Simulation summary

We ran r²SCAN on SrScZrN₃ (P6₃mc) and found that its ρ_calc is 5.46 g/cm³, its formation energy with respect to competing phases is 53 meV per atom and its cohesive energy is 6.03 eV atom⁻¹.

We ran HSE on NdRu2O5 (Pnma) and found that its ρ_calc is 7.72 g/cm³.

We ran r²SCAN on BaY2SnSe6 (P-1) and found that its ρ_calc is 4.48 g/cm³, its formation energy with respect to competing phases is 57 meV per atom and its cohesive energy is 4.56 eV atom⁻¹.

We ran r²SCAN on CoZn₂In (Pnma) and found that its ρ_calc is 8.29 g/cm³, its formation energy with respect to competing phases is 39 meV per atom, its cohesive energy is 2.53 eV atom⁻¹ and its N(EF) is 0.40 per eV per atom.

When Zn₂Ga₂O₅ (R3m) is calculated with r²SCAN, the ρ_calc is 5.91 g/cm³, the formation energy with respect to competing phases is 89 meV per atom and the cohesive energy is 4.34 eV atom⁻¹.

When Ti2Nb3Fe10Sn5 (I4/mmm) is calculated with r²SCAN, the ρ_calc is 8.61 g/cm³, the formation energy with respect to competing phases is 59 meV per atom, the cohesive energy is 4.65 eV atom⁻¹ and the N(EF) is 0.54 per eV per atom.

When VZn (Cmmm) is calculated with r²SCAN, the ρ_calc is 7.10 g/cm³, the cohesive energy is 3.15 eV atom⁻¹ and the N(EF) is 0.442 per eV per atom.

We ran r²SCAN+U on Mg₃V₅O₈ (P4₂/mmc) and found that its ρ_calc is 4.80 g/cm³ and its formation energy with respect to competing phases is 21 meV per atom.